- dissociation of SiH₂F* into SiH₂* and F* on Si-terminated hexagonal MoSi₂(101̄1): harmonic transition-state theory on optB88-vdW//rev-vdW-DF2 (remark: the same calculation in rev-vdW-DF2 missed its lab check on barriers; the surface itself rearranges; a pose with a barely broken bond is lower; further bonds break past the saddle) log10 of the forward rate constant in s⁻¹ (200 °C) 11.7, log10 of the forward rate constant in s⁻¹ (300 °C) 11.8, log10 of the forward rate constant in s⁻¹ (400 °C) 11.9
- non-crystalline Ta₂O₅ with 4.7 surface OH groups per square nanometer, reaction O-H* + Ru(EtCp)2 → O-Ru(EtCp)* + EtCpH (Ru(EtCp)2 = bis(ethylcyclopentadienyl)ruthenium) at a full inhibitor layer of ethanol (bound by EtOH + OH* → C2H5O* + H2O; 4.7 per nm²), less one molecule per cell,, surface cell area 1.27 nm², p = 10 Pa: transition-state theory on ωB97M-V//r²SCAN+rVV10 (remark: not checked against measurements; from a constrained structure, not a true saddle; one patch of a glass that a learned potential made; the slab has a lower form; with estimated vibrations) Arrhenius activation energy of the reaction from the adsorbed state (250 °C) 1.90 eV, log10 of the rate constant of the reaction from the adsorbed state in s⁻¹ (250 °C) -6.3, log10 of the reverse rate constant in s⁻¹ (250 °C) 9.8, log10 of the reaction probability per collision (250 °C) -16.1
- gaseous GeH2(NMe2), name: (dimethylamido)dihydridogermanium: binary-encounter-Bethe (BEB) theory on Hartree-Fock orbitals with an ωB97M-V threshold (remark: not checked against measurements) total electron-impact ionization cross section at 8 eV 0.121 Å², total electron-impact ionization cross section at 10 eV 0.510 Å², total electron-impact ionization cross section at 12 eV 1.01 Å², total electron-impact ionization cross section at 15 eV 2.20 Å², total electron-impact ionization cross section at 20 eV 4.78 Å², total electron-impact ionization cross section at 30 eV 8.60 Å²
- Q³ α-cristobalite SiO₂(101) surface (4.9 SiOH nm⁻²), band of the Si-O stretch of OH bonded to Si (mixed with the motion of the slab's own bonds; one mode per cell) at the reacting site after the step O-HfCl3* + NH3 → O-HfCl2(NH2)* + HCl (earlier: HfCl4 binds at O-H and loses Cl as HCl), slab model with a cell area of 1.6 nm²: rev-vdW-DF2 (remark: not checked against measurements; the product may have lower forms) infrared intensity (per cell, field normal to the surface) 40 km/mol
- BaCd (Pm-3m), r2SCAN structure: DFT (r2SCAN) ballistic conductance per area (across the (001) plane) 0.439 ×10¹⁵ S/m², ballistic conductance per area (across the (110) plane) 0.476 ×10¹⁵ S/m², ballistic conductance per area (across the (111) plane) 0.501 ×10¹⁵ S/m²
- t-ZrO₂:Fe (P42/nmc) with 18.8% Fe on the cation sublattice and 4.69% charge-compensating V_O on the O sublattice, fully relaxed, single Zr₂₆Fe₆O₆₁ SQS: r²SCAN+rVV10 (remark: not checked against measurements; the tetragonal cell is distorted, and is tetragonal only on average; an electronic state is unsure) shortest edge of the pseudocubic cell 5.053 Å, middle edge of the pseudocubic cell 5.074 Å, longest edge of the pseudocubic cell 5.144 Å
- monoclinic ZrO2 (P21/c), S on O's site, in its lowest form at each charge: hybrid DFT (HSE06) (remark: not checked against measurements) transition level above the valence band top at a hydrostatic volume change of -1.5% (+2/0) 2.134 eV, transition level above the valence band top at a hydrostatic volume change of +1.5% (+2/0) 2.204 eV, transition level above the valence band top at -2% biaxial strain in the (001) plane (+2/0) 2.330 eV, transition level above the valence band top at +2% biaxial strain in the (001) plane (+2/0) 2.092 eV, transition level above the valence band top at -1% strain under uniaxial stress along [100] (+2/0) 2.166 eV, transition level above the valence band top at +1% strain under uniaxial stress along [100] (+2/0) 2.169 eV
- amorphous Y2Si2O7, reaction Y-O + H2O → Y-OH + H-O of one molecule with one Y-O bond, at one 2.19 Å bond picked as typical, with the attacked Y bonded to 7 O, and the leaving O to 1 Si and 2 Y at angles of 108° and 141° to the bond: r²SCAN+rVV10 (remark: not checked against measurements; a learned potential made the glass; other bonds change too; the search is unsure in glasses with a metal) energy of the molecule beside the bond before it reacts (relative to the free gas and the empty glass) 0.29 eV